Computed values

At the DFT-PBEsol level, LiHfPtIn intermetallic in #216 shows a lowest optical phonon frequency at Γ (imaginary shown as negative) of 138.9 1/cm, an average electronic part of the relative permittivity of 16.95, a directionally averaged long-wavelength refractive index of 4.117 and a double refraction (n_e − n_o) of 0.000.

At the MACE-MPA-0 (machine-learned potential) level, MoNiAl₂ intermetallic in #225 (+3% (001) biaxial strain, out-of-plane dimension fixed) shows a lowest optical phonon frequency at Γ (imaginary shown as negative) of 121.7 1/cm.

At the SevenNet-l3i5 (machine-learned potential) level, HfInSe2 in R-3m shows a lowest optical phonon frequency at Γ (imaginary shown as negative) of -31.24 1/cm.

According to DFT-HSE06, H₄NF in #215 (shear strain of +1.5% between the [110] and [001] directions) has a lowest optical phonon frequency at Γ (imaginary shown as negative) of 205.9 1/cm.